1. rhombohedral VPbO2 (#166), spins up-up-down-down: DFT (LDA) (remark: doubtful) ΔE vs. the state converged from a ferromagnetic initial guess 65.89 meV per V atom
2. half-Heusler VCoSb, spins up-up-down-down: DFT-HSE06 (remark: doubtful) ΔE vs. the state converged from a ferromagnetic initial guess 82.75 meV per V atom